DFT results

| formula | symmetry | system | method | remark | result |
|---|---|---|---|---|---|
| SnF4(001) surface | - | top Sn atom (originally bonded to 6 F) carrying 2 CF3COO (the surface has 2 F fewer), surface unit cell of 1.65 nm² | r²SCAN+rVV10 | a state may be metastable | q_Bader(Sn) 2.68 e; total Bader charge of the ligands -1.17 e; Sn atom outward displacement 1.12 Å; minimum Sn-surface bond length 2.11 Å; number of surface atoms still bonded to the Sn atom 4 |
| ordered Ga0.25Al0.75P | P-43m, no. 215 | Sn_{P} defect, alloy with ordered site occupancies | DFT (r2SCAN) | - | Bader charge on Sn for defect charge state q = +1 -0.97 e; Bader charge on Sn for defect charge state q = -1 -1.65 e |
| surface-fluorinated rutile-type SnO2(110) with an areal F density of 9.3 nm⁻² | - | top Sn atom (originally bonded to 5 O and 1 F) carrying 4 HCOO (the surface has 4 F fewer), surface unit cell of 1.29 nm² | r²SCAN+rVV10 | a state may be metastable; sensitive to the slab's thickness | q_Bader(Sn) 2.55 e; total Bader charge of the ligands -2.46 e; Sn atom outward displacement 2.47 Å; minimum Sn-surface bond length 2.05 Å; number of surface atoms still bonded to the Sn atom 1 |